Simulation summary

At the transition-state theory on ωB97M-V//r²SCAN+rVV10 level, the etch step (*Ge)(*Si)(*SiH)SiF + HF(g) → (*Ge)(*SiH)SiF2 + *SiH (HF breaking the Si-Si back bond; Ge in place of one of the site's Si neighbours) on Si(100)-(2×1) passivated with one H per dimer atom (two per dimer) (simulation cell with a 1.18 nm² cross-section parallel to the surface) (remark: r2SCAN+rVV10 missed its lab check on barriers) shows a log10 of the rate in s⁻¹ at which a free site reacts over the barrier with the gas at 1 Torr, 25 °C of -19.6, a log10 of the rate in s⁻¹ at which a free site reacts over the barrier with the gas at 1 Torr, 250 °C of -9.9, a log10 of the rate in s⁻¹ at which a free site reacts over the barrier with the gas at 1 Torr, 600 °C of -4.6, a log10 k (k in s⁻¹) at 25 °C, starting from the adsorbed state of -15.7, a log10 k (k in s⁻¹) at 250 °C, starting from the adsorbed state of -3.7 and a log10 k (k in s⁻¹) at 600 °C, starting from the adsorbed state of 2.7.